Computed values

- gaseous InH3(PH3)⁻, doublet, in loosely held pieces, anion of: trihydrido(phosphine)indium: ωB97X-D3(BJ) shortest In-H distance 1.787 Å, In-P distance 4.060 Å